Calculated properties

| Compound | Symmetry | System | Functional | Remark | Result |
|---|---|---|---|---|---|
| Zn6HgSe7 | R3m, No. 160 | - | r2SCAN meta-GGA | - | heat of formation -0.74 eV per atom |
| Li2TeBr6 | R-3, No. 148 | - | TM | doubtful: it includes the strain energy of another functional's geometry | heat of formation -1.11 eV per atom |
| ordered Mg0.25Zn0.75S0.25Te0.75 | Amm2, No. 38 | - | TASK | - | calculated Eg (direct) 1.787 eV |
| Y3LaAs4 | Cmmm, No. 65 | - | HSE06 hybrid DFT | - | calculated Eg 0.00 eV |
| BeMnSe2 | P-4m2, No. 115 | parallel magnetic moments | r2SCAN meta-GGA | - | mean atomic volume 21.1 Å³ per atom |
| HfNa2Cs2Se4 | C222, No. 21 | - | MS2 | doubtful: it includes the strain energy of another functional's geometry | heat of formation -1.33 eV per atom |
| InBP2 | P3m1, No. 156 | (0001) biaxial strain, ε = -1.5% | r2SCAN meta-GGA | - | relative change in the (0001) interplanar spacing 0.470 % |
| Ni2CuSe4 | C2/m, No. 12 | keeping the CuFe2Se4 lattice | r²SCAN+rVV10 | - | calculated Eg 0.00 eV |